Calculations on Sb replacing Au in NbAu₂ (space group P6/mmm) (1-in-18 replacement) with r2SCAN yield an average DOS within approximately ±0.4 eV of the Fermi level of 0.588 states/eV per atom.
With PBEsol, we obtain for a neutral Si-on-Mn antisite (next to 3 Mn and 5 Si) in Mn11Si5 (space group Pm-3m) (32-atom cell) (remark: doubtful) an average DOS within approximately ±0.4 eV of the Fermi level of 0.871 states/eV per atom, a spin polarisation in the vicinity of the Fermi level of 45.69 %, a total spin moment ms of the cell of 6.883 Bohr magnetons and a largest atomic spin magnetic moment of 2.151 Bohr magnetons.
With HSE06, we obtain for In substituting for Pd (site 2 of 4) in HfPd9Zn2 (space group P4/mmm) (1 in 36) an average DOS within approximately ±0.4 eV of the Fermi level of 0.502 states/eV per atom.
Calculations on Cu replacing Ti in TiCr₂ (space group Fd3̄m) (1-in-8 replacement) with r2SCAN yield an average DOS within approximately ±0.4 eV of the Fermi level of 0.834 states/eV per atom.
Calculations on TiPt₃Se₈ (space group P3̄m1) with HSE06+D3(BJ) (remark: doubtful: the average over energy may be far from the value at the Fermi level itself, and can even change the other way) yield an average DOS within approximately ±0.4 eV of the Fermi level of 0.132 states/eV per atom.
With mBEEF, we obtain for Y replacing Sn in MnSn₂ (space group I4/mcm) (1-in-16 replacement) an average DOS within approximately ±0.4 eV of the Fermi level of 0.616 states/eV per atom, a spin polarisation in the vicinity of the Fermi level of -32.80 %, a total spin moment ms of the cell of 27.95 Bohr magnetons and a largest atomic spin magnetic moment of 3.757 Bohr magnetons.
With r2SCAN, we obtain for Au replacing Ir in Ca₂Ir₂GaAl (space group C2/c) (1-in-8 replacement) an average DOS within approximately ±0.4 eV of the Fermi level of 0.406 states/eV per atom.
With HSE06, we obtain for a neutral Hf vacancy in HfNbNiSi₂ (space group C2/m) (30-atom supercell) an average DOS within approximately ±0.4 eV of the Fermi level of 0.355 states/eV per atom.
Calculations on Mn₅FePt₂Ni₈ (space group P1̄) with r2SCAN yield an average DOS within approximately ±0.4 eV of the Fermi level of 0.528 states/eV per atom, a spin polarisation in the vicinity of the Fermi level of -39.88 % and a largest atomic spin magnetic moment of 3.794 Bohr magnetons.
Calculations on Ba5InGa2 (space group I4/mcm) with r2SCAN yield an average DOS within approximately ±0.4 eV of the Fermi level of 1.022 states/eV per atom.
Calculations on ZrTi2In5 (space group I4/mmm) with LDA yield an average DOS within approximately ±0.4 eV of the Fermi level of 0.605 states/eV per atom.
Calculations on D024 TiPd₃ with HSE06 yield an average DOS within approximately ±0.4 eV of the Fermi level of 0.269 states/eV per atom.
Calculations on MoCoGa (space group I4mm) with HSE06 yield an average DOS within approximately ±0.4 eV of the Fermi level of 0.468 states/eV per atom, a spin polarisation in the vicinity of the Fermi level of -47.09 % and a largest atomic spin magnetic moment of 1.611 Bohr magnetons.
With LDA, we obtain for V substituting for Mn (4-fold site) in Mn2PdNiSb2 (space group R3m) (under +2% of biaxial strain in the (0001) plane ({111} on the underlying cubic axes), 25% V) an average DOS within approximately ±0.4 eV of the Fermi level of 0.528 states/eV per atom, a spin polarisation in the vicinity of the Fermi level of 57.98 %, a total spin moment ms of the cell of 13.99 Bohr magnetons and a largest atomic spin magnetic moment of 3.668 Bohr magnetons.
With HSE12s, we obtain for Ti4Al3 (space group Cmmm) an average DOS within approximately ±0.4 eV of the Fermi level of 0.468 states/eV per atom.
With rev-vdW-DF2, we obtain for a neutral Se-on-Sn antisite defect (site 1 of 2) in TaSn₃Se₈ (space group P3̄m1) (36-atom supercell) an average DOS within approximately ±0.4 eV of the Fermi level of 0.237 states/eV per atom.